First-principles data

The (110) facet of cubic ZnLi₂Si in F4̄3m (d_slab = 6.3 Å) was studied in optPBE-vdW (remark: doubtful: it includes the strain energy of another functional's geometry), where its E_surf equals 0.79 J/m^2.
Within DFT (PBEsol), the Oᵢ⁰ defect in tetragonal Al₇As₅Sb₂ in I4̄m2 (28-atom supercell, elemental reference states) is found to have a defect formation energy of -2.22 eV.
Within DFT-LDA, the (010) facet of orthorhombic SnSi₃CGe₃ in Amm2 (d_slab = 20.6 Å) (remark: doubtful: it includes the strain energy of another functional's geometry) is found to have an E_surf of 0.59 J/m^2.
Within r2SCAN+rVV10, Fe substituting for Al in Sc2Cu4Ga3Al in P-4m2 (1 in 4) (remark: doubtful: it includes the strain energy of another functional's geometry) is found to have a substitutional energy of 1.56 eV.
The (100) facet of monoclinic ZnLiKTe₂ in C2/m (d_slab = 12.0 Å) was studied in TASK, where its E_vac − E_CBM equals 1.11 eV.
The (110) facet of tetragonal AuSrAs in I4₁md (d_slab = 7.7 Å) was studied in HLE17, where its E_vac − E_CBM equals 4.02 eV.
Within Stillinger-Weber (force field), monoclinic Zn₅S₂SeTe₂ in Cm (remark: without LO-TO splitting) is found to have a highest-frequency Γ mode without LO–TO splitting of 430 cm⁻¹.
Pb8Se3S5 in P2/m was studied in hybrid DFT (HSE06), where its median optical transition energy E_med equals 3.357 eV.
Cd substituting for Ge in Hf4Co7Ge6 in Im-3m (1 in 12) was studied in DFT (PBEsol), where its substitutional energy equals 1.97 eV.
The Cu_Ni defect in tetragonal NiRhLaSi₂ in I4̄m2 (on 1 of 5 sublattice sites) was studied in DFT (PBEsol), where its electronic DOS in a window of about ±0.4 eV centered on the Fermi energy equals 0.761 states/eV per atom.
The (101̄0) facet of hexagonal NiZr₂P₂ in P6₃/mmc (d_slab = 9.7 Å) was studied in DFT-LDA, where its electronic DOS in a window of about ±0.2 eV centered on the Fermi energy equals 0.419 states/eV per atom.
Within PBE0, cubic MgBa₂H₆ in Fm3̄m is found to have a calculated widest DOS gap near the Fermi level EF of 4.110 eV and a calculated energy gap between occupied and unoccupied states of 4.110 eV.
Within HSE03, the (101̄1) facet of hexagonal SrAs₂O₆ in P6₃/mcm (d_slab = 5.9 Å) is found to have a calculated band gap Eg of 4.79 eV.
Within vdW-DF-cx, trigonal AlTa₂Zr₃C₂ in P3m1 is found to have an electronic DOS in a window of about ±0.4 eV centered on the Fermi energy of 0.646 states/eV per atom.
Within DFT (r2SCAN), the Ga_Zn defect (site 1 of 2) in tetragonal Zn₄MgTe₅ in I4̄m2 (on 1 of 12 sublattice sites) is found to have a lattice parameter a of 4.385 angstrom, a lattice parameter c of 31.17 angstrom, an average bond length at the dopant site (4 nearest neighbors) of 2.789 angstrom and a per-atom volume change ΔV/V0 of 1.389 %.
ScHfIr2 in P4/mmm was studied in r2SCAN+SOC, where its calculated band gap Eg equals 0.00 eV.